Computed values

crystal; space group; system; method; surface energy [J/m2]
Cr2Ba2CsF11; I4/mmm, #139; (1 0 3) surface plane, top layer a half layer of F, then 2 F; r2SCAN+U; 0.42
MgSe2; Pnnm, #58; (0 0 1) surface plane, top layer MgSe2, then MgSe2; r2SCAN meta-GGA; 0.55
AgCu7; Cmmm, #65; (2 0 1) surface plane, top layer AgCu7, then AgCu7; r2SCAN meta-GGA; 1.41
Al4NiY; Cmcm, #63; (1 1 2) surface plane, top layer Al, then Ni; r2SCAN meta-GGA; 1.40
PtZrSi; Pnma, #62; (0 0 1) surface plane, top layer Pt, then Si; r2SCAN meta-GGA; 2.21
Al12Si; Im-3, #204; (1 0 0) surface plane, top layer 4 Al, then Al4Si; r2SCAN meta-GGA; 0.96
PbFe2As2O10H2; C2/m, #12; (2 0 -1) surface plane, top layer a half layer of PbFe2, then 2 O; r2SCAN+U; 0.66
RuGaF6; R-3, #148; (11-20) surface plane, top layer 2 F, then F; r2SCAN meta-GGA; 0.68
ZnCu2O4; Fd-3m, #227; (1 0 0) surface plane, top layer a half layer of Zn, then 2 O; r2SCAN meta-GGA; 1.27
Ti4C3O; Cmmm, #65; (1 1 0) surface plane, top layer a half layer of CO, then 2 Ti; r2SCAN meta-GGA; 2.90
Cu2SrS2; Pnma, #62; (1 0 0) surface plane, top layer a half layer of Sr, then S; r2SCAN meta-GGA; 0.81
metavariscite-type InPO4·2H2O; -; (0 1 0) surface plane, top layer H (out of OH2), then a half layer of O, OH (out of OH2) and PO; r2SCAN meta-GGA; 0.46
Y2Pt2In; P4/mbm; (201) surface, ending in Pt over Y; r2SCAN meta-GGA; 1.12
B2 AlIr; -; (1 0 0) surface plane, top layer a half layer of Al, then Ir; r2SCAN meta-GGA; 2.46
Tl5Th3; Cmcm, #63; (1 1 1) surface plane, top layer Tl, then Tl and Th; r2SCAN meta-GGA; 0.87
Be2Sn2AsP3; C2; (001) surface, ending in half a plane of As over Sn; r2SCAN meta-GGA; 1.03
GaPdLiF6; P-31c, #163; (10-10) surface plane, top layer LiF2 (out of LiGaF4), then GaF2 (out of LiGaF4) and Pd2F4; r2SCAN meta-GGA; 0.63
Ti5N2; C2/c; (001) surface, ending in Ti over Ti and N; r2SCAN meta-GGA; 2.63
SnGeTe2; R-3m, #166; (0001) surface plane, top layer a half layer of Sn, then Te; r2SCAN+rVV10; 0.41
ErPt2Si2; I4/mmm; (103) surface, ending in Pt over Si; r2SCAN meta-GGA; 1.22
CaCuIn2; Cmcm; (001) surface, ending in In over CaCu; r2SCAN meta-GGA; 1.12
dolomite CaMg(CO3)2; R-3; (0001) surface, ending in half a plane of Mg over CO3; r2SCAN meta-GGA; 1.00
TiAu2Te3; C2/m, #12; (2 0 -1) surface plane, top layer Te, then Te and TiTe; r2SCAN+rVV10; 0.27
Pd2SrBaP2; P-3m1, #164; (10-10) surface plane, top layer a half layer of BaSr, then PdP; r2SCAN meta-GGA; 1.08